Simulation summary

According to r²SCAN, neutral Zn on the Y site in Y$_2$AuZn$_7$ in P$\bar{4}$m2 (30 atoms/cell) has a density of states within about 0.4 eV of the Fermi level of 0.460 states/eV per atom.

According to r²SCAN, Mn$_2$IrN(11$\bar{2}$0) surface in P$\bar{6}$m2 (thickness t = 4.0 Å) (remark: doubtful: the cells may be in different spin or electronic states, so their differences needn't come from the stated change) has a density of states within about 0.2 eV of the Fermi level of 0.530 states/eV per atom and a spin polarisation near the Fermi level of -2.37 %.

At the DFT-LDA level, a neutral F vacancy in Mn$_2$SnF$_6$ in P$\bar{3}$1m (pure-element reservoirs, 27-atom supercell) (remark: doubtful: it includes the strain energy of another functional's geometry) shows a formation energy of 5.35 eV.

At the GGA-PBEsol level, Br at the Se position (BrSe) in BeAg2GeSe4 in No. 82 (1 of 16 replaced) shows a substitution energy of 0.31 eV.

At the GGA-PBEsol level, Rb$_2$PdH$_2$(100) surface in I4/mmm (thickness t = 10.6 Å) shows a surface energy of 0.51 J/m2.

At the r²SCAN level, a neutral Sc vacancy in Sc$_2$PdCu in P4/mmm (32 atoms/cell) shows a density of states within about 0.4 eV of the Fermi level of 0.670 states/eV per atom.

At the HSE level, a (100) film of MnCo4Ni4 (about 11 Å thick (on the ordered crystal's own axes), with Pd for the outermost Ni) shows a density of states within about 0.2 eV of the Fermi level of 0.207 states/eV per atom, a spin polarisation near the Fermi level of 1.65 % and a largest spin moment on one atom of 4.042 μB.

At the r²SCAN level, Mg4Pt5Al in P4/mmm shows a lattice constant a of 2.955 Å and a lattice constant c of 17.47 Å.

According to r²SCAN, BaSr$_4$Ca$_8$ in C2/m has a volume of 48.7 Å³/atom.

At the r²SCAN level, Pd$_2$AgAuSb$_8$ in I4/mmm shows a calculated band gap of 0.00 eV.

According to HSE, SnCd$_3$S$_4$ in I$\bar{4}$2m has a calculated band gap of 1.97 eV.

At the GGA-PBEsol level, neutral Pt on the Cu site (site 3 of 3) in PtNi$_2$Cu$_3$ in Cm (36 atoms/cell) shows a largest spin moment on one atom of 0.088 μB.